Calculated properties

Compound	Space group	Theory	Elastic constant C44 [GPa]	Poisson's ratio (Hill average)	Vickers hardness (empirical estimate) [GPa]	Longitudinal speed of sound in a polycrystal [km/s]	Transverse speed of sound in a polycrystal [km/s]	Elastic Debye temperature [K]
B2SbAs	No. 115	PET-OMat-S (machine-learned potential)	109.0	0.164	14.06	6.424	4.074	527.7